Calculated properties

* FrIF (space group No. 139): r²SCAN E_f -1.88 eV/atom